According to HISS, V_O + H + F near the a-SiO<sub>2</sub>/a-InGaZnO<sub>4</sub> interface (model 2) (a-InGaZnO<sub>4</sub> side of interface 1, d = 0.5 Å) (remark: one site in one model; shallow levels aren't counted; includes a wider rearrangement of the stack) has a most stable charge state over the full E<sub>F</sub> range of the a-InGaZnO<sub>4</sub> bandgap of 2 e.

At the HSE06-D3(BJ)//r2SCAN+rVV10 level, the reaction GeH4(g) → GeH3* + H* (dissociative adsorption) at the two atoms of one dimer (bare Si and bare Si) on 2×1-reconstructed Si(001), otherwise Br-terminated (2.36 nm² surface cell) (remark: not checked against measurements) shows an adsorption energy of the reactant before it reacts (negative values mean binding) of -0.75 eV and a product energy referenced to the separated reactants of -2.59 eV.

At the DFT-HSE06 level, a vacancy of Ga in zinc-blende GaAs (F-43m) (charge 0, spin 3/2, about C3v symmetry, nucleus: As with 4 Ga at 2.45 to 2.47 Å, 4.02 Å from the atom with the most spin, mean of 3 alike) (remark: the isotropic part lacks core polarization; in a test radical the isotropic part was over 25% off the all-electron value) shows a ⁷⁵As A-tensor principal value closest to zero of 5.83 MHz, a principal HFCC A(⁷⁵As), intermediate in magnitude of 6.32 MHz and a ⁷⁵As hyperfine principal component A<sub>zz</sub> (largest in magnitude) of 22.0 MHz.

According to r2SCAN-D4//ωB97X-D3(BJ), gaseous Ru(OH) (name: hydroxoruthenium) (remark: not checked against measurements; a ground state's spin is unsure) has an EA_ad of 1.05 eV.

According to DFT-PBEsol, an anatase TiO<sub>2</sub> supercell of 16 formula units with 2 Ti replaced by Lu and 1 O vacancy (lowest-energy configuration found, zero stress, space group P1, axes of the ideal anatase cell with a ≤ b) (remark: the same calculation in r2SCAN+rVV10 missed its lab check; functionals disagree on whether it's polar; the cell is polar, so this may be a frozen ferroelectric's response) has a wavenumber of the soft transverse optical phonon polarised along a of 53 cm^-1, a frequency of the soft mode polarized along b of 91 cm^-1, a soft-mode frequency (E ∥ c) of 306 cm^-1, a soft-mode share of the a-axis lattice permittivity of 0.11, a soft-mode fraction of the ionic dielectric constant along b of 0.14 and a soft-mode fraction of the ionic dielectric constant along c of 0.12.

According to optB88-vdW//rev-vdW-DF2, the reaction MoO2(acac)2(g) + 7/4 BH3(g) → Mo(s) + 7/4 BH2OC(CH3)(CHC(CH3)(O))(g) + 5/4 CO2(g) + 7/4 H2(g) (acac: acetylacetonate) (remark: this method missed its lab check, putting depositions too far uphill) has an electronic energy change of the reaction, ΔE of -1.21 eV, a reaction free energy at 200 °C with each gas at 1 bar of -2.48 eV, a reaction free energy at 300 °C with each gas at 1 bar of -2.72 eV and a reaction free energy at 400 °C with each gas at 1 bar of -2.95 eV.

According to rev-vdW-DF2//r2SCAN+rVV10, the etch step *TiBr + *Br → TiBr2(g) (the Ti is an adatom, and takes Br from the terrace) on Ti(0001) with 3.4×10¹⁴ cm⁻² Br adsorbed on the terrace (1.19 nm² surface cell) (remark: not checked against measurements; a higher saddle may lie on the way; its electronic state is in doubt; r2SCAN+rVV10's magnetism here may be an artefact) has an activation barrier of 0.07 eV and an activation energy of the reverse reaction, measured from the adsorbed products of 0.04 eV.

According to PBE0-D3(BJ)//ωB97X-D3(BJ), the gas-phase dissociative electron attachment e⁻ + SiCl(NHMe) → Si(NHMe) + Cl⁻ (remark: not checked against measurements) has a thermochemical reaction threshold ΔE(0 K) of 0.94 eV.